crystal & symmetry & system & theory & remark & result \\
\hline
monoclinic BaCoO$_8$Te$_2$ & C2/m & (100) surface, film thickness 8.4 Å & r²SCAN+rVV10 & - & calculated electronic band gap 1.09 eV \\
SrBi2O4 & C2/m & As substituting for O (site 3 of 4), 1 in 16 & DD-r²SCANH & doubtful & calculated widest gap in the density of states around E$_{F}$ 1.741 eV \\
orthorhombic Pb$_{5}$Sn$_{3}$Te$_{8}$ & Cmmm, #65 & substitutional sodium on the lead site (site 3 of 3), substitution level 1/10 & DFT-PBEsol & doubtful: the cell isn't fully relaxed & ΔE$_{sub}$ -0.44 eV \\
(100)-oriented tetragonal Rh$_{3}$Pt surface & I4/mmm, #139 & 3.8 Å thick film & HISS & doubtful: it includes the strain energy of another functional's geometry & surface energy 2.65 J m⁻² \\
tetragonal SrRuSi$_{3}$ & I4mm, #107 & - & PET-OMAD-S (machine-learned potential) & - & formation energy -0.50 eV atom⁻¹ \\
tetragonal CaNbIr$_{2}$Al & I$\bar{4}$m2, #119 & - & DFT (LDA) & - & calculated electronic band gap 0.00 eV \\
trigonal Sn$_{4}$PtS$_{8}$Se$_{2}$ & P3m1, #156 & - & r²SCAN+D3(BJ) & - & unit-cell parameter a 3.669 angstrom; unit cell dimension c 29.24 angstrom \\
(001)-oriented tetragonal PtCu$_{4}$ surface & I4/m, #87 & 7.4 Å thick film & DFT (LDA) & - & density of states N(E) averaged over approximately E$_{F}$ ± 0.2 eV 0.342 states/eV per atom \\